Computed values

Rb₂Cu₂PdBr₆ (C2/m, No. 12) by r²SCAN+rVV10 -> electron mass (along b) 1.0 m_e, electron mass (along c) 3.2 m_e
Ca2CoNbO6 (P21/c) by r²SCAN+U shifted to the HSE06 gap -> refractive index at 589 nm (at 8° from c) 2.32, refractive index at 589 nm (nearly perpendicular to the bc plane) 2.33, refractive index at 589 nm (along b) 2.34
Mn₂Zn (Cmcm, No. 63) by r²SCAN -> electrons per atom (filled shells, Mn 3d) 5.7, band centre from the Fermi level (filled shells, Mn 3d) -3.36 eV, electrons per atom (filled shells, Zn 3d) 9.9, band centre from the Fermi level (filled shells, Zn 3d) -7.59 eV
MnRh₆Sn (P4/mmm, No. 123) by r²SCAN -> states at Fermi level with spin-orbit coupling 0.86 per eV per atom
Zr₅Ti₂In₅ (C2/m, No. 12) by r²SCAN -> volume 22 Å³ per atom
Ca₂Cu₃Ga₄Al (P-4m2, No. 115) by r²SCAN -> field gradient Vzz (Ca) 1.35 ×10²¹ V/m², field gradient's asymmetry (Ca) 0.18, quadrupole coupling size (Ca) 1.33 MHz, highest NQR line (Ca) 0.285 MHz, field gradient Vzz (Al) -0.83 ×10²¹ V/m², field gradient's asymmetry (Al) 0.00
C₂₄H₃₀Dy₂O₁₈P₆ (P-1, No. 2) by r²SCAN+rVV10 -> distance to the next valence band 0.19 eV
Cu₄Au₃Ge (P4/mmm, No. 123) by r²SCAN -> nearest neighbours (Cu–Cu) 2.60 Å, nearest neighbours (Cu–Ge) 2.61 Å, nearest neighbours (Cu–Au) 2.67 Å